formula; symmetry; functional; result
Ca2Pt2In3Ge; Cm; r2SCAN meta-GGA; "electrons per atom (filled shells, Ge 4s) 1.5; band centre from the Fermi level (filled shells, Ge 4s) -8.71 eV; electrons per atom (filled shells, Ge 4p) 3.1; band centre from the Fermi level (filled shells, Ge 4p) -3.27 eV"
Ba8PtGa2; C2/m; r2SCAN meta-GGA; volume 41.8 Å³ per atom
beta-gallium oxyhydroxide; Pmn21, orthorhombic; r2SCAN meta-GGA; "quadrupole coupling size (H) 0.154 MHz; highest NQR line (H) 0.119 MHz"
Y-Fe-Bi compound Y5Fe2Bi; I4/mcm, tetragonal; r2SCAN meta-GGA; "mean Bader charge (Y) 1.27 e; mean Bader charge (Fe) -2.08 e; mean Bader charge (Bi) -2.17 e"